According to MACE-MPA-0 (machine-learned potential), rhombohedral Al2B3P4As in R3m has a formation energy from the elements of -0.2 eV per atom.
According to DFT-r2SCAN, a neutral Zn vacancy in Ti3ZnO in Cmcm (30-atom cell) has a density of states within about 0.4 eV of the Fermi energy of 0.717 states/eV per atom.
According to DFT-r2SCAN, Ca5MgSe6 in P-62m has a m_h* (harmonic average over directions) of 0.458 mₑ.
At the DFT-r2SCAN level, a neutral scandium antisite on the ruthenium site (ScRu) in hexagonal Sc3Ru3Ge2Si in P-62m (27-atom cell) shows a density of states within about 0.4 eV of the Fermi energy of 0.372 states/eV per atom.
According to DD-r2SCANH, rhombohedral SnSiO3 in R-3 has a theoretical maximum bandgap in the neighbourhood of the Fermi energy of 3.940 eV and a theoretical ε(lowest unoccupied) − ε(highest occupied) of 3.940 eV.
At the HSEsol level, a monoclinic LaGa3(0 0 1) slab in C2/m (6.9 Å film) shows a work function φ of 4.1 eV.
At the r2SCAN+SOC level, tetragonal ordered Hf0.5Zr0.5Ag in P4mm shows a density of states within about 0.2 eV of the Fermi energy of 0.529 states/eV per atom and an average Fermi velocity of 4.663 10⁵ m/s.
At the HSEsol level, a monoclinic Nb8V2Mo(1 0 0) slab in C2/m (15.1 Å film) shows a theoretical E_gap of 0.0 eV.